Calculated properties

Within r2SCAN on r2SCAN+rVV10 geometries, a surface Ni atom (bonded to 6 Al and 4 Ni, and to Al of the adsorbate; 0.2 Å below the adsorbate-free surface's top heavy atom) beside intact adsorbed AlMe2(OiPr) on bare (110) face of NiAl (surface coverage 1.08 nm⁻²) is found to have a Bader atomic charge q(Ni) in the electronic ground state of -2.15 e and an atoms-in-molecules (AIM) charge on Ni with the core vacancy present and its charge counted of -1.37 e.
Within r2SCAN on r2SCAN+rVV10 geometries, a surface Ni atom (bonded to 5 Si, and to Se of the adsorbate; level with the adsorbate-free surface's top heavy atom) beside reacted H2Se (split into Se (on Ni and Si) and 2 × H (on Si)) on pristine NiSi(010) in the Pnma setting with b as the smallest lattice parameter (surface coverage 0.89 nm⁻²) (remark: the thin slab distorts; the surface is metastable, as it has a lower form; other products may be lower) is found to have a Bader atomic charge q(Ni) in the electronic ground state of -0.17 e and an atoms-in-molecules (AIM) charge on Ni with the core vacancy present and its charge counted of 0.12 e.